Task: estimate the DFT (PBEsol) result for sulfur replacing nitrogen (next to 3 Al and 1 Ga) in Al$_{3}$GaN$_{2}$As$_{2}$ (R3m) (1 of 8 replaced).
Answer: D(E) averaged from about 0.4 eV below to about 0.4 eV above E$_{F}$ 0.146 states/eV per atom

Task: estimate the DFT (PBEsol) result for neutral W on the Al site (next to 8 Al, 2 Mo and 2 W) in Ti2WMoAl12 intermetallic (I4/mmm) (cell size N_atoms = 32).
Answer: D(E) averaged from about 0.4 eV below to about 0.4 eV above E$_{F}$ 0.390 states/eV per atom

Q: What does DFT (PBEsol) give for Si3C2Sn (P1)?
A: The D(E) averaged from about 0.4 eV below to about 0.4 eV above E$_{F}$ is 0.122 states/eV per atom, the G$_{Hill}$ is 75.46 GPa and the VRH-averaged elastic modulus E is 189.1 GPa.

Task: estimate the LDA+SOC result for a neutral silicon-on-germanium antisite (next to 4 Si) in SnSi$_{2}$Ge$_{3}$ (P3m1) (calculated in a cell of 24 atoms).
Answer: D(E) averaged from about 0.4 eV below to about 0.4 eV above E$_{F}$ 0.105 states/eV per atom

Q: What does DFT-LDA give for GaInTe$_{2}$ (R-3m)?
A: The D(E) averaged from about 0.4 eV below to about 0.4 eV above E$_{F}$ is 0.425 states/eV per atom.

Q: What does BLYP give for a neutral tin vacancy in SnHgMg$_{6}$ (P4/mmm) (calculated in a cell of 32 atoms)?
A: The D(E) averaged from about 0.4 eV below to about 0.4 eV above E$_{F}$ is 0.389 states/eV per atom.

Q: What does PBE+D3(BJ) give for In$_{2}$SbAsSeTe$_{5}$ (Pm) (remark: doubtful)?
A: The D(E) averaged from about 0.4 eV below to about 0.4 eV above E$_{F}$ is 0.257 states/eV per atom.

Task: estimate the vdW-DF-cx result for strontium replacing barium (13-fold site) in Ba$_{5}$Si$_{3}$ (P4/ncc) (1 of 20 replaced).
Answer: D(E) averaged from about 0.4 eV below to about 0.4 eV above E$_{F}$ 0.579 states/eV per atom

Q: What does DFT (r2SCAN) give for a neutral tantalum vacancy (site 1 of 3) in Ta$_{5}$ZrC$_{6}$ (P-3m1) (calculated in a cell of 36 atoms)?
A: The D(E) averaged from about 0.4 eV below to about 0.4 eV above E$_{F}$ is 0.258 states/eV per atom.

Task: estimate the PBE+D3(BJ) result for chlorine replacing sulfur (next to 3 Sn) in SnTiS$_{2}$Te$_{2}$ (P3m1) (1 of 8 replaced).
Answer: D(E) averaged from about 0.4 eV below to about 0.4 eV above E$_{F}$ 0.516 states/eV per atom

Q: What does DFT (PBE) give for germanium replacing aluminum (5-fold site) in Al$_{4}$Sr (I4/mmm) (with 5% germanium)?
A: The D(E) averaged from about 0.4 eV below to about 0.4 eV above E$_{F}$ is 0.316 states/eV per atom.

Task: estimate the DFT (r2SCAN) result for a neutral B interstitial in LiPt6Zn (P4/mmm) (32-atom cell).
Answer: D(E) averaged from about 0.4 eV below to about 0.4 eV above E$_{F}$ 0.656 states/eV per atom

Task: estimate the DFT (r2SCAN) result for CuHg3S4 (Pmm2).
Answer: D(E) averaged from about 0.4 eV below to about 0.4 eV above E$_{F}$ 0.371 states/eV per atom

Task: estimate the GFN1-xTB (tight binding) result for a neutral sulfur vacancy (site 2 of 2) in Pt$_{5}$S$_{2}$Se$_{8}$ (P1) (calculated in a cell of 30 atoms).
Answer: D(E) averaged from about 0.4 eV below to about 0.4 eV above E$_{F}$ 0.365 states/eV per atom

Task: estimate the DFT (PBEsol) result for NiCoIrSi$_{6}$ (Imm2).
Answer: D(E) averaged from about 0.4 eV below to about 0.4 eV above E$_{F}$ 0.254 states/eV per atom

Q: What does DFT (r2SCAN) give for Cd substituting for Al (next to 8 Al and 4 Nb) in TiNbAl6 (P4/mmm) (1 in 24)?
A: The D(E) averaged from about 0.4 eV below to about 0.4 eV above E$_{F}$ is 0.346 states/eV per atom.